Simulation summary

L12 PtNi3 in Pm-3m, cubic, under 6 GPa pressure / DFT (PBE) (remark: doubtful) / ⟨vF⟩ 2.307 10⁵ m/s
tetragonal NiCu2 in I4/mmm, tetragonal, biaxially strained by +1.6% in the (001) plane / DFT-LDA / ⟨vF⟩ 4.824 10⁵ m/s / strain energy 2.215 meV per atom / average in-plane stress (tensile positive) 2.055 GPa
cubic IrCu in Pm-3m, cubic / WC / ⟨vF⟩ 3.298 10⁵ m/s / spin polarization near the Fermi level -1.83 %
hexagonal TaSi in P6_3/mmc, hexagonal, under 4.5 GPa pressure / r2SCAN meta-GGA (remark: doubtful) / ⟨vF⟩ 4.158 10⁵ m/s
hexagonal Sn2CGe in P-6m2, hexagonal / DFT-LDA (remark: doubtful) / ⟨vF⟩ 4.950 10⁵ m/s
HfN in P63/mmc / revPBE (remark: doubtful) / ⟨vF⟩ 5.146 10⁵ m/s
HfZrN2 in P4/mmm / DFT-LDA (remark: doubtful) / ⟨vF⟩ 10.18 10⁵ m/s
rhombohedral Sn2GeSi in R3m, rhombohedral, -3% [0001] uniaxial strain / DFT (PBE) (remark: doubtful) / ⟨vF⟩ 4.313 10⁵ m/s
rhombohedral SnCdSeTe in R3m, rhombohedral / DFT-LDA / ⟨vF⟩ 5.731 10⁵ m/s / Voigt–Reuss–Hill shear modulus 23.61 GPa / VRH Young's modulus 62.50 GPa / C11 92.78 GPa / C12 42.45 GPa / C13 46.46 GPa
B19 WIr / DFT (PBEsol) (remark: doubtful) / ⟨vF⟩ 5.546 10⁵ m/s
dhcp gold, -0.75% [0001] uniaxial strain / DFT (PBEsol) / ⟨vF⟩ 12.89 10⁵ m/s / strain energy 0.323 meV per atom / uniaxial stress (tension positive) -0.479 GPa
SnAsGe2 in Pmm2, at 2 GPa / MS2 / ⟨vF⟩ 9.724 10⁵ m/s
WC-type VN in P-6m2 / DFT-LDA / ⟨vF⟩ 2.584 10⁵ m/s / energy relative to the rock-salt phase -207.6 meV per atom
orthorhombic NiAg in Cmmm, orthorhombic / revPBE / ⟨vF⟩ 3.096 10⁵ m/s / largest local spin magnetic moment μ_spin 0.297 Bohr magnetons
rhombohedral PdMg in R-3m, rhombohedral / r2SCAN meta-GGA (remark: doubtful) / ⟨vF⟩ 9.355 10⁵ m/s
TaVP2 in Pmm2 / DFT-LDA (remark: doubtful) / ⟨vF⟩ 2.784 10⁵ m/s